Simulation summary

[PBEsol with the coupling to phonons] LiLu2In (Fm-3m): electronic heat capacity coefficient γel = 7.03 mJ/(mol K²)
[PBEsol with the coupling to phonons] B2 CaPd: electronic heat capacity coefficient γel = 1.94 mJ/(mol K²)
[PBEsol with the coupling to phonons] TaNb2C3 (P63/mmc): electronic heat capacity coefficient γel = 8.51 mJ/(mol K²)
[PBEsol with the coupling to phonons] Sn2AsSe (P4/mmm): electronic heat capacity coefficient γel = 11.87 mJ/(mol K²)